First-principles data

With mBJ, we obtain for CdHe2SnF6 (Fm-3m) a conduction-band effective mass of 0.65 mₑ.
With PBEsol, we obtain for ScAuSi (F-43m) an E<sub>f</sub> of -0.72 eV per atom.
With r2SCAN, we obtain for TiSiC<sub>2</sub> (R3m) (+1% uniaxial strain along [0001]) a strain-induced change in total energy of 1.234 meV per atom and a tension-positive uniaxial stress of 3.450 GPa.
Calculations on ordered Mg<sub>0.25</sub>Zn<sub>0.75</sub>WO<sub>4</sub> (P2) with PBEsol yield a calculated band gap of 2.98 eV.